Simulation summary

Calculations on a periodically ordered alloy containing 1 Ge_Al per 8 Al lattice sites in aluminum nitride (AlN) (P6$_3$mc, No. 186) (B4 parent lattice, cell formula Al$_7$GeN$_8$, cell symmetry P3m1, total charge 0, tensile axis [0001], uniaxial stress conditions) with HSE06 on r2SCAN geometries (remark: on a coarse k-mesh that may miss the band edges) yield a band gap at the r2SCAN peak stress (highest occupied to lowest unoccupied level, zero if the solute adds carriers) of 0.00 eV.

With r2SCAN meta-GGA, we obtain for cleavage along a (111) plane doped with Ga at Si sites in silicon (Si) (Fd-3m, No. 227) (1.95 Ga atoms/nm² (1 per 4 primitive surface cells), charge-neutral supercell, cleaved between atomic layers 2.36 Å apart) (remark: on a k-mesh that may miss the band edges) a calculated band gap at a rigid opening of 2.2 Å of 0.00 eV.